DFT results

According to transition-state theory on rev-vdW-DF2//r2SCAN+rVV10, the reaction Cl* + B2H6 → H* + B2H5Cl on Si(100)-(2×1), with one Cl on each dimer atom (1.18 nm² cell, gas at 10 Pa) (remark: this method missed its lab check on sticking probabilities) has a Arrhenius activation energy of the reaction from the adsorbed state (250 °C) of 1.71 eV, a log10 of the rate constant of the reaction from the adsorbed state in s⁻¹ (250 °C) of -5.3, a log10 of the reverse rate constant in s⁻¹ (250 °C) of -3.3 and a log10 of the reaction probability per collision (250 °C) of -18.8.
At the r2SCAN+rVV10 level, CO adsorbed on hydroxylated bixbyite In2O3(111), with 3.4 bridging OH per nm² (coverage 0.56 per nm², intact) (remark: at best metastable, as a reacted form is lower in r2SCAN+rVV10; a bond of the surface opens) shows a nonlocal dispersion term of the adsorption energy of -0.20 eV, a zero-point energy change on adsorption of 0.11 eV and a highest harmonic wavenumber of the adsorbate of 1538 cm-1.